Calculated properties

We ran DFT (r2SCAN) on TaNb2Au6 intermetallic (R-3m) (P = 2 GPa) and found that its lattice constant a is 8.036 angstrom, its length of lattice vector c is 8.212 angstrom, its volumetric mass density is 16.80 g cm⁻³, its mean nearest-neighbour distance is 2.693 angstrom, its shortest Au–neighbor distance in the first coordination shell is 2.676 angstrom and its longest Au–neighbour distance in the first coordination sphere is 3.012 angstrom.